First-principles data

With vdW-DF2, we obtain for KGaGeS4 [I-4] a harmonic mean of the directional hole effective masses of 2.294 m_0, a Hill-averaged shear modulus GH of 12.61 GPa, a Hill-averaged Young's modulus of 31.92 GPa, an elastic stiffness c11 of 45.21 GPa and an elastic stiffness c12 of 13.50 GPa.